Computed values

| formula | symmetry | case | theory | remark | result | observed |
|---|---|---|---|---|---|---|
| rhombohedral TaSr3LiO6 | R-3c | - | PW91 | - | mean atomic volume 14.4 A^3/atom | - |
| trigonal Pb3Se2Te | P-3m1 | +1.5% biaxial (0001) strain at constant perpendicular cell length | PBEsol | - | theoretical band-gap energy 0.37 eV | - |
| tetragonal TaFeBa2O6 | P4/mmm | - | LDA | - | lattice parameter along the a axis 3.954 Å; c 8.073 Å; calculated density 7.994 g/cm^3; average nearest-neighbor distance ⟨dNN⟩ 2.113 Å | - |
| zinc-blende AlP | F-43m | - | PBE | - | incompressibility 82 GPa | bulk modulus = 95 GPa |
| monoclinic Mn3Mg2O5 | C2/m | - | r2SCAN | - | largest local spin magnetic moment μ_spin 4.500 μ_B | - |
| monoclinic Ti3HfO8 | C2/m | [001] axis strained uniaxially by +0.8% | GFN1-xTB (tight binding) | - | theoretical smallest valence-to-conduction band gap at the same k-point 1.405 eV | - |
| rhombohedral CoFe2 | R32 | (0001) biaxial strain, ε = -1.5% | LDA | - | theoretical band-gap energy 0.00 eV | - |
| tetragonal MgNaAs | P4/nmm | - | r2SCAN+rVV10 | - | theoretical band-gap energy 1.71 eV | - |
| monoclinic GaAl2In2Y3N8 | Cm | [100] axis strained uniaxially by +1.2% | PBEsol | - | lattice parameter along the a axis 21.34 Å; b lattice parameter 3.203 Å; c 5.661 Å; calculated density 6.328 g/cm^3; average nearest-neighbor distance ⟨dNN⟩ 2.172 Å; minimum distance from Al to its nearest neighbors 2.051 Å | - |
| monoclinic SnSiO4 | C2 | (100) biaxial strain, ε = +1.5% | PBE | - | mean atomic volume 18.8 A^3/atom | - |
| rhombohedral Ti4CaS8 | R-3m | [11-20] axis strained uniaxially by +1% | PBE | - | lattice parameter along the a axis 6.866 Å; c 20.34 Å; calculated density 2.910 g/cm^3; average nearest-neighbor distance ⟨dNN⟩ 2.464 Å; minimum distance from Ca to its nearest neighbors 2.796 Å; longest Ca–neighbour distance in the first coordination sphere 2.798 Å | - |
| trigonal Co2NiGe2 | P3m1 | - | LDA | - | lattice parameter along the a axis 3.827 Å; c 4.792 Å; calculated density 8.792 g/cm^3; average nearest-neighbor distance ⟨dNN⟩ 2.307 Å | - |
| V5B2Si T2 phase | - | (001) biaxial strain, ε = +1% | r2SCAN | - | DOS within ~0.4 eV of EF 0.442 states/eV per atom; energy difference ΔE with respect to the unstrained lattice 3.674 meV/atom; average in-plane stress (σxx + σyy)/2 (tensile > 0) 5.236 GPa | - |
| orthorhombic GaB3N3P | Pmm2 | - | GFN1-xTB (tight binding) | without LO-TO splitting | ω_max(Γ) 1230 cm-1 | - |
| monoclinic InSc2YN4 | P2/m | (001) biaxial strain, ε = +3.6% | PBEsol | - | electron effective mass 0.29 m0 | - |
| CsCl-type CoFe | - | - | PET-OMat-S (machine-learned potential) | - | isotropic aggregate VP 5.843 km/s; polycrystalline shear wave velocity 3.078 km/s; ΘD (elastic) 454.1 K | - |